Compound	System	Method	Remark	E_a for permeation (highest transition state on the easiest route through the glass vs. the free gas) [eV]	Migration barrier from the lowest-energy site to the highest saddle point on the most favorable path through the glass [eV]
SiO2 (amorphous, ordinary density, from bond switching)	one N2 molecule, at the bottleneck of one simulation cell, within a ring of 7 Si and 7 O, centered 2.38 Å from the nearest atom of the unperturbed glass, shortest contact N···O 2.53 Å	r2SCAN on r2SCAN+rVV10 geometries	the same calculation in r2SCAN+rVV10 missed its lab check on average over such films; the glass is a bond-switching model	0.99	1.01